{"compound": "HfTa6Mo2", "space_group": "C2/m, no. 12", "system": "(100) slab, 9.8 Å thin film", "method": "DFT-HSE06", "remark": "doubtful: it includes the strain energy of another functional's geometry", "surface energy [J/m²]": 3.27}
{"compound": "Y4SiSeS2", "space_group": "P2/m, no. 10", "system": "hafnium dopant on an yttrium site (HfY) (next to 3 S, 1 Se and 2 Si), on 1 of 16 sublattice sites", "method": "DFT-HSE06", "substitutional energy [eV]": 1.68}
{"compound": "Ag2GaS3", "space_group": "Cc, no. 9", "system": "(010) slab, 17.9 Å thin film", "method": "r2SCAN+D4", "work function Φ [eV]": 6.18}
{"compound": "BaMgO2", "space_group": "P4/nmm, no. 129", "system": "(100) slab, 9.8 Å thin film", "method": "DFT-r2SCAN", "calculated electronic band gap [eV]": 3.17}
{"compound": "Sc4GeCBi", "space_group": "P21/m, no. 11", "system": "antimony dopant on a bismuth site (SbBi), on 1 of 4 sublattice sites", "method": "DFT-HSE06", "DOS near EF (about ±0.4 eV) [states/eV per atom]": 0.500}
{"compound": "Sc3CuAl2", "space_group": "P4/mmm, no. 123", "system": "(101) slab, 9.2 Å thin film", "method": "vdW-DF3-opt2", "DOS near EF (about ±0.2 eV) [states/eV per atom]": 0.784}
{"compound": "Nb2CN", "space_group": "P-6m2, no. 187", "system": "neutral carbon vacancy defect (VC) (site 2 of 2), pure-element reservoirs, 48-atom supercell", "method": "MACE-MPA-0 (machine-learned potential)", "ΔEf [eV]": 0.90}
{"compound": "ZrTi3Fe2As3", "space_group": "Amm2, no. 38", "method": "DFT-r2SCAN", "incompressibility [GPa]": 143}
{"compound": "HfMoO5", "space_group": "C2/c, no. 15", "method": "DFT-r2SCAN", "remark": "doubtful", "calculated electronic band gap [eV]": 2.47}
{"compound": "PbBi3Fe3TiO12", "space_group": "P1, no. 1", "method": "DFT (LDA)", "remark": "not the ground state; doubtful: the moment doesn't fit the electron count, so bands are partly filled on this k-mesh", "maximum atom-resolved spin moment [μ_B]": 3.762}
{"compound": "ZrRh8Sb2", "space_group": "Immm, no. 71", "method": "DFT-r2SCAN", "lattice parameter along the a axis [angstrom]": 4.028, "unit-cell parameter b [angstrom]": 7.167, "lattice constant c [angstrom]": 12.23, "ρ [g/cc]": 10.89, "mean nearest-neighbour (NN) spacing [angstrom]": 2.668, "minimum nearest-neighbour distance [angstrom]": 2.647}
{"compound": "Hf3ScGe4Sb4", "space_group": "I4mm, no. 107", "method": "DFT-r2SCAN", "mean atomic volume [A^3/atom]": 20.8}
{"compound": "MgHg2S3", "space_group": "Cmc21, no. 36", "method": "optPBE-vdW", "enthalpy of formation [eV/atom]": -0.63}
{"compound": "Pt7Sn3", "space_group": "C2/m, no. 12", "system": "(100) slab, 22.8 Å thin film", "method": "DFT-PBEsol", "surface energy [J/m²]": 1.06}
{"compound": "Heusler-type trimanganese silicide", "method": "v2-sregTM", "DOS near EF (about ±0.4 eV) [states/eV per atom]": 0.720, "DOS spin polarization near EF [%]": -26.38, "maximum atom-resolved spin moment [μ_B]": 1.468, "observed": "ordered moment 0.2 μB (Heusler type, for Mn, Mn II site, approximate)"}
{"compound": "Ba4SbBr5", "space_group": "C2/m, no. 12", "system": "(110) slab, 14.2 Å thin film", "method": "HSE12", "calculated smallest valence-to-conduction band gap at the same k-point [eV]": 2.306}
{"compound": "NbRuAu", "space_group": "Cmcm, no. 63", "system": "(100) slab, 9.2 Å thin film", "method": "DFT-PBEsol", "DOS near EF (about ±0.2 eV) [states/eV per atom]": 0.863}
{"compound": "RbTl2F7", "space_group": "Cmmm", "system": "(100) surface, 13.8 Å film", "method": "DFT-PBEsol", "calculated electronic band gap [eV]": 2.12}
{"compound": "Y2IrNi", "space_group": "Fm-3m", "system": "Hf substituting for Y, 1 in 16", "method": "PET-OMAD-S (machine-learned potential)", "substitutional energy [eV]": -0.27}
{"compound": "TaTi2NbAl4", "space_group": "I4/mmm, no. 139", "method": "r2SCAN+SOC", "remark": "doubtful: it includes the strain energy of another functional's geometry", "enthalpy of formation [eV/atom]": -0.39}
{"compound": "La9In3C2", "space_group": "P-3m1, no. 164", "system": "neutral carbon vacancy defect (VC), pure-element reservoirs, 28-atom supercell", "method": "DFT-HSE06", "remark": "doubtful: it includes the strain energy of another functional's geometry", "ΔEf [eV]": 1.07}
{"compound": "MgRh2", "space_group": "Fd-3m", "method": "r2SCAN+SOC", "DOS near EF (about ±0.4 eV) [states/eV per atom]": 0.926}
{"compound": "TiTa2NbCo8", "space_group": "Pmm2, no. 25", "system": "neutral cobalt vacancy defect (VCo) (site 1 of 4), pure-element reservoirs, 24-atom supercell", "method": "DFT-PBEsol", "ΔEf [eV]": 2.20}
{"compound": "FePt4Ni4", "space_group": "I4/mmm, no. 139", "system": "(100) slab, 7.8 Å thin film", "method": "DFT-HSE06", "remark": "doubtful: the cells may be in different spin or electronic states, so their differences needn't come from the stated change", "DOS near EF (about ±0.2 eV) [states/eV per atom]": 0.230, "DOS spin polarization near EF [%]": -24.18, "maximum atom-resolved spin moment [μ_B]": 3.540}